Task: estimate the RPBE result for NiAl (CsCl structure) Σ3 (111)[1-10] STGB containing Sn substituted for Al (areal solute density 1.76 atoms/nm²) (remark: not checked against measurements).
Answer: E_seg at the most stable site vs. the same site type in bulk NiAl (negative if bound) -0.82 eV